## Sr3Al3Ge2SbO14 (P321), W on Sb's site, in the growth that favours it most
r2SCAN with HSE06 band edges results
formation energy for EF in the middle of the band gap: -0.14 eV

## I4mm Pb2ZrTiO6(100) [perovskite (110)] on F-43m BAs(110)
r2SCAN+rVV10 with HSE06 band edges results
remark: this method missed its lab check
conduction band discontinuity ΔEc (positive if higher in Pb2ZrTiO6): -1.20 eV

## FeMnOTe (P2_1/m, No. 11)
DFT (r2SCAN) results
magnitude of the Mn spin magnetic moment with spin-orbit coupling: 3.82 μ_B
magnitude of the Fe spin magnetic moment with spin-orbit coupling: 2.89 μ_B
total spin moment (SOC included): 1.19 μB per formula unit

## Li4O5W (P-1, No. 2), Nb_W, at the allowed chemical potentials that minimize its formation energy
r2SCAN with HSE06 band edges results
defect formation energy at the valence band maximum (q = 0): 1.23 eV
defect formation energy at the valence band maximum (q = -1): 2.72 eV

## FrS3V (P-1, No. 2)
r2SCAN+rVV10 shifted to the HSE06 gap results
index of refraction at 40° to the a-axis for a wavelength of 589 nm: 2.36
n at 589 nm along the indicatrix axis 47° from the crystallographic c axis: 2.61
index of refraction at 22° to the b-axis for a wavelength of 589 nm: 2.94

## Zr4IrAg (P4/mmm)
DFT (r2SCAN) results
zz component of the Ir electric-field-gradient tensor in its principal axis system: -13.0 ×10²¹ V/m²
EFG asymmetry parameter η at the Ir site: 0.00
magnitude of CQ(Ir): 256 MHz
highest zero-field quadrupole resonance frequency of the Ir nuclei: 128 MHz

## AuBr6Tl (P-1, No. 2), 197Au Mössbauer parameters
r2SCAN+rVV10 results
quadrupole splitting (QS) at the Au site: 0.69 mm/s
zz component of the Au electric-field-gradient tensor in its principal axis system: 6.50 ×10²¹ V/m²
EFG asymmetry parameter η at the Au site: 0.06

## Cr2NiPd9 (P4/mmm, No. 123)
r2SCAN + SOC results
local orbital moment on Cr for spin quantisation along the c axis: 0.021 μ_B
m_orb(Cr) for M ∥ a: 0.022 μ_B

## Co2Ir (Immm, No. 71)
DFT (r2SCAN) results
magnitude of CQ(Ir): 173 MHz
highest zero-field quadrupole resonance frequency of the Ir nuclei: 89.8 MHz

## Hf3O12Y4 (P-1, No. 2), Hf_i
r2SCAN with HSE06 band edges results
remark: further charges may be stable
E_CBM - E(1+/0): 1.14 eV

## Ba2F2GeTe2 (P-4m2, No. 115)
DFT (r2SCAN) results
remark: signs depend on the cell's orientation
nonlinear optical coefficient d31: -0.74 pm/V

## Ba3Hf2O7 (I4/mmm, No. 139), Vac_Hf, at the allowed chemical potentials that minimize its formation energy
r2SCAN with HSE06 band edges results
formation energy for EF in the middle of the band gap: 1.46 eV

## Cd5OS4 (I-4m2, No. 119), Li_Cd, 4e Wyckoff site, (x, y, z) = (0, 0, 0.22)
hybrid DFT (HSE06) results
remark: further charges may be stable
E(0/1-) - E_VBM: 0.53 eV
E_CBM - E(0/1-): 1.21 eV

## CsHoK2O8P2 (P-3m1, No. 164), Mg_Ho, at the allowed chemical potentials that minimize its formation energy
r2SCAN with HSE06 band edges results
remark: further charges may be stable
defect formation energy at the valence band maximum (q = 0): 0.88 eV

## hexagonal GeSb4Te7 (P-3m1)
r2SCAN + SOC results
remark: The undoped crystal's own electrons and holes change the coefficient by 10 μV/K or more up to 10¹⁸ per cm³ at 300 K, up to 10¹⁹ at 600 K and up to 10²⁰ at 900 K, and the second set's often at heavier doping and lower temperature too. Those values hang on the gap, and on giving electrons and holes the same relaxation time. r2SCAN usually makes a gap too narrow. HSE06 gives these bands a gap of 0.10 eV
intrinsic S at T = 600 K (DOS scattering model): 24 μV/K
intrinsic S at T = 900 K (DOS scattering model): 19 μV/K

## Ca4N4Ti (P-1, No. 2)
r2SCAN + SOC results
undoped thermopower at 900 K with ∇T along the direction of best electrical conduction: -813 μV/K
Seebeck coeff. (intrinsic, 2nd most conductive direction, 900 K): -890 μV/K
thermopower S at 900 K (undoped, direction of third-highest electrical conductivity): -764 μV/K